First-principles data

## TiTaO₄ [I4₁md], double counting: following, bands: r2scan, kelvin: 600, wavelength: 633
r2SCAN+DMFT at 600 K with no U on the anions results
reflectance at 633 nm by DMFT: 18 %
absorption coefficient at 633 nm by DMFT: 7.6 per μm
photon energy at which an insulator's absorption reaches 5 per μm by DMFT: 1.8 eV
solar absorptance of an insulator's 200 nm film by DMFT: 49 %